Calculations on the gas-phase bond fission of CHFBr yielding CFBr + H with CCSD(T)//ωB97X-D3(BJ) (remark: not checked against measurements) yield a D_0 of 3.20 eV.
With optB88-vdW//rev-vdW-DF2, we obtain for the reaction SiBr3CH3* → SiBr3* + CH3* on Si-terminated TaSi2(10-12) (remark: not checked against measurements) a ΔE_rxn (species adsorbed separately) of -0.50 eV.